DFT results

compound & symmetry & system & functional & result \\
\hline
stannite CuZn$_{2}$GaSe$_{4}$ & I$\bar{4}$2m, no. 121 & gap: HSE06, wavelength: 589, thickness: 500 & r2SCAN with independent particles and HSE06's gap & variation of the optical absorption onset with polarisation 0.08 eV; absorption coefficient at 589 nm 3.60 per μm; maximum theoretical power conversion efficiency (PCE) of a solar absorber layer 500 nm thick 25.0 %; high-frequency dielectric constant ε$_{∞}$ in the independent-particle approximation 6.80 \\
AgZnInTe$_{3}$ & C222$_{1}$, no. 20 & neutral silver monovacancy, Ag-rich & r2SCAN+rVV10 & defect formation energy 0.50 eV \\